Compound; Symmetry; Functional; Result
cobalt metavanadate; C2/c; r2SCAN+U; mean spins with what they induce (Co) 3 μB
CoFeNi₃; Cmcm; r2SCAN meta-GGA; "nearest neighbours (Co–Co) 2.44 Å; nearest neighbours (Ni–Ni) 2.45 Å; nearest neighbours (Fe–Co) 2.47 Å"
O₂Se₂SnSr₂; C2/m; r2SCAN meta-GGA; "elastic constant (C44) 18.0 GPa; elastic constant (C55) 36.8 GPa; elastic constant (C66) 26.1 GPa; elastic constant (C15) -6.3 GPa; elastic constant (C25) 4.9 GPa; elastic constant (C35) -4.2 GPa"
TaPt2Cu; Pmmn; r2SCAN meta-GGA; resistivity times mean free path along worst axis 17.3 ×10⁻¹⁶ Ω m²